First-principles data

GGA-PBEsol predicts that Cd3PbSnSe2Te3 in C2, #5 has an average volume per atom of 27 A^3/atom. MACE-MPA-0 (machine-learned potential) predicts that WCo4Al in P-3m1, #164 has an average volume per atom of 12 A^3/atom.